Calculated properties

HSE06 hybrid DFT gives a vacancy of O next to a vacancy of Ti in tetragonal SrTiO3 in I4/mcm (charge -1, spin 1/2, on the O site with 4 Sr and 2 Ti at a mean 2.49 Å, about C1 symmetry, nucleus: Ti with 6 O at 1.84 to 2.03 Å, 2.0 Å from the atom with the most spin) (remark: this charge is never the stable one; some of the distortion may be the host's own) a ⁴⁷Ti isotropic hyperfine coupling constant of 3.81 MHz, a ⁴⁷Ti anisotropic hyperfine coupling b (A∥ = a + 2b) of -0.43 MHz, a quadrupole coupling constant eQV_zz/h for titanium-47 of -17.4 MHz, a quadrupolar asymmetry parameter ηQ of 0.81, a N↑ − N↓ in the atom's Voronoi cell of -0.037 electrons and a s-projected spin magnetization within the atom's PAW sphere of -0.002 electrons.